- (001) wolframite NiWO₄ surface, film 7.4 angstroms in thickness: DFT-PBE electron affinity (EA) 6.0 eV
- Na2ThF6 [P-62m], (10-10) surface, 5.2 Å film: r2SCAN+D4 electron affinity (EA) 1.0 eV
- monoclinic Hf₂SSe₂Te [Pm], 2D sheet, 4-layer: r2SCAN+rVV10 (remark: doubtful) electron affinity (EA) 5.0 eV
- rutile TiO2 [P42/mnm], (001) surface, 4.5 Å film: DFT-PBE electron affinity (EA) 4.1 eV; vs experiment: TiO2 (rutile, P42/mnm): electron affinity 4 eV (single crystal, derived from Au barrier height, assuming effective mass 9 m0, Au Schottky barrier)
- zinc-blende AlAs [F-43m], (110) surface, 12.2 Å film: DFT-r2SCAN electron affinity (EA) 4.3 eV; vs experiment: AlAs (F-43m): electron affinity 3.5 eV (300 K)
- (100) tetragonal In₂AlAs₃ surface [I4̄m2], film 8.4 angstroms in thickness: DFT-PBEsol electron affinity (EA) 4.0 eV
- CaCd2As2 [P-3m1], (11-20) surface, 4.5 Å film: BLYP electron affinity (EA) 3.5 eV
- (100) orthorhombic InAl₂PAs₂ surface [Imm2], film 6.1 angstroms in thickness: DFT-HSE06 electron affinity (EA) 4.7 eV
- (112̄0) trigonal In₂AsSb surface [P3m1], film 6.7 angstroms in thickness: DFT (LDA) electron affinity (EA) 4.4 eV
- monoclinic Hf₄ZrSe₁₀ [C2/m], 2D sheet, 1-layer: DFT-r2SCAN electron affinity (EA) 5.0 eV
- (010) orthorhombic InAl₂Sb₃ surface [Imm2], film 6.7 angstroms in thickness: DFT-PBE electron affinity (EA) 4.7 eV
- 3R-MoSe₂ [R3m], 2D sheet, 1-layer: HSEsol electron affinity (EA) 3.7 eV